DFT results

CuInP2S6 (P31c) / r²SCAN+rVV10 / mass per unit volume 3.42 g/cm3 / E_compound − E_competing phases 2 meV atom⁻¹ / crystal binding energy relative to isolated atoms 3.68 eV atom⁻¹
Cr2Co3F15 (C2/c, no. 15) / r²SCAN+U / net spin moment 0.00 μ_B/atom
HfZrO4 (P21) / r²SCAN / mass per unit volume 8.20 g/cm3 / E_compound − E_competing phases 19 meV atom⁻¹ / crystal binding energy relative to isolated atoms 7.66 eV atom⁻¹
BeMnNb (P-62m, no. 189) / r²SCAN / mass per unit volume 6.71 g/cm3 / E_compound − E_competing phases -23 meV atom⁻¹ / crystal binding energy relative to isolated atoms 4.64 eV atom⁻¹ / electronic density of states at the Fermi level N(EF) 0.38 per eV per atom
Be2ScCN (P3m1, no. 156) / the learned potential PET-MAD, at its own relaxed structure and not DFT's / equilibrium volume predicted by a machine-learned interatomic potential 8.67 Å3/atom / formation energy from a machine learning potential at its own optimized geometries -0.955 eV atom⁻¹ / MLIP energy above competing phases (MLIP-relaxed structures) 99 meV atom⁻¹
GaTlNa2S4 (I-4, no. 82) / r²SCAN / mass per unit volume 3.68 g/cm3 / E_compound − E_competing phases 2 meV atom⁻¹ / crystal binding energy relative to isolated atoms 3.27 eV atom⁻¹
Be2I3Br (C2, no. 5) / HSE / calculated minimum direct energy gap 4.99 eV
WRuNaO6 (P2_1/m, no. 11) / r²SCAN+rVV10 / mean atomic volume 11.7 Å3/atom